Within HSE, SrCuRuO$_{6}$ (C2) is found to have a largest magnitude of the magnetisation integrated over one Ru-centred atomic sphere of 0.42 μB.
Within r²SCAN, CaNi2Zn4 (I4/mmm) is found to have a spectral reflectance R(λ) at 450 nm of 47 %, a spectral reflectance R(λ) at 550 nm of 44 %, a spectral reflectance R(λ) at 633 nm of 51 % and a spectral reflectance R(λ) at 650 nm of 51 %.
Na$_{3}$ScNp$_{2}$Se$_{6}$ (C2/m) was studied in r2SCAN+rVV10, where its energy above hull (E$_{hull}$) equals 14 meV/atom, its cohesive energy equals 4.56 eV/atom, its mass per unit volume equals 5.81 g/cm³ and its DFT+SOC formation energy equals -1.725 eV/atom.
Within r²SCAN, K$_{3}$NaMo$_{2}$O$_{8}$ (C2/c) is found to have a B/G ratio of 1.77, a compressional wave velocity of 4.10 km/s, a transverse wave speed c$_{T}$ of 2.33 km/s, an average elastic wave velocity v$_{m}$ of 2.59 km/s, a Debye temp. of 300 K and a κ$_{L}$,min of 0.74 W/m·K.
Sn$_{6}$SbAs$_{2}$Te$_{3}$ (C2/m) was studied in r2SCAN+rVV10, where its EFG tensor eigenvalue V$_{zz}$ for As equals 0.44 ×10²¹ V/m², its electric field gradient asymmetry η at the arsenic nucleus equals 0.34, its abs(C$_{Q}$) for As equals 3.33 MHz and its As NQR frequency ν$_{NQR}$ (highest line) equals 1.70 MHz.
C$_{12}$H$_{10}$CuN$_{2}$O$_{8}$ (P-1) was studied in r2SCAN+rVV10, where its splitting between the top valence band and the next same-spin band equals 0.03 eV.
Within r²SCAN, La$_{4}$AuAl$_{12}$ (Im-3m) is found to have a 3p orbital population per Al atom (occupied states) of 2.0 and a band center ε_3p − E$_{F}$ of occupied Al states of -3.13 eV.
Within r2SCAN+rVV10, NaTlAg$_{2}$Te$_{2}$ (P-3m1) is found to have an EFG tensor eigenvalue V$_{zz}$ for Ag of 13.0 ×10²¹ V/m², an electric field gradient asymmetry η at the silver nucleus of 0.00, an EFG tensor eigenvalue V$_{zz}$ for Te of -19.9 ×10²¹ V/m² and an electric field gradient asymmetry η at the tellurium nucleus of 0.00.
YCu$_{4}$Al$_{8}$ (I4/mmm) was studied in r²SCAN, where its electronic DOS at the Fermi energy equals 0.25 per eV per atom.
LuOBr (P4/nmm) was studied in r2SCAN+rVV10, where its average partial charge on lutetium by Bader partitioning equals 2.16 e, its average partial charge on oxygen by Bader partitioning equals -1.40 e and its average partial charge on bromine by Bader partitioning equals -0.76 e.
YMn₃B₄O₁₂ (R3) was studied in r2SCAN+U, where its electron effective mass in the ab plane equals 1.7 mₑ and its electron m* (∥ c) equals 3.4 mₑ.
Within r2SCAN+rVV10, La$_{4}$PtPS$_{2}$ (P2/m) is found to have an average interband contribution to Im(ε) in the 800–2500 nm range of 16.
Y$_{8}$Ge$_{3}$PS$_{4}$ (R-3m) was studied in r²SCAN, where its cell volume per atom equals 23.3 Å3/atom.
Zr$_{4}$Co$_{7}$Ge$_{6}$ (Im-3m) was studied in r²SCAN, where its Co–Ge nearest-neighbor distance equals 2.43 Å and its Zr–Co nearest-neighbor distance equals 2.78 Å.
Within r2SCAN+rVV10, Rb$_{3}$ScU$_{2}$S$_{6}$ (C2/m) is found to have an abs(m$_{spin}$) on U (SOC) of 2.37 μB and a total spin moment M$_{spin}$ with spin–orbit coupling (SOC) of 5.77 μB per formula unit.
Within r²SCAN, MgTi$_{2}$ (Cmcm) is found to have an electronic DOS at the Fermi energy of 0.44 per eV per atom.